Q: What does r2SCAN+rVV10 give for the reaction Al-O + HCl → Al-Cl + H-O of one molecule with one Al-O bond in non-crystalline Zr2Al2O7 (at one 1.78 Å bond picked for a low transition state, with the attacked Al bonded to 4 O, and the leaving O to 1 Al and 2 Zr at angles of 93° and 104° to the bond, before the molecule comes) (remark: a learned potential made the glass)?
A: The net Bader charge of the aluminum atom under attack is 2.48 e and the net Bader charge on the departing O is -1.46 e.